First-principles data

Rb2PbNb2O7 (Imm2) / r2SCAN shifted to the HSE06 gap / long-wavelength refractive index 2.09 / clamped-ion dielectric permittivity ε(∞) 4.37 / optical constant n at 589 nm 2.15 / long-wavelength birefringence 0.055 / birefringence at 589 nm 0.060 / reciprocal dispersive power 26